First-principles data

At the r2SCAN meta-GGA level, the (001) surface of strontium diselenite (P-1) (O-terminated, with Se beneath, from the bulk band edges) shows an ionization energy of 6.91 eV.

At the HSE06 hybrid DFT level, a substitutional chlorine impurity at the oxygen site in stannous monofluorophosphate (P21/c) (site 4e at 0.24 0.58 0.98) shows a transition level above valence band (+1/-1) of 2.72 eV and a transition level below conduction band (+1/-1) of 1.73 eV.

At the r2SCAN meta-GGA level, the (001) surface of CeRhSi3 (I4mm) (Rh-terminated, with 2 Si beneath) shows a work function of 4.40 eV.

According to r2SCAN+rVV10, GaSe2 (P1) has a nearest neighbours (Ga–Se) of 2.37 Å and a nearest neighbours (Se–Se) of 2.40 Å.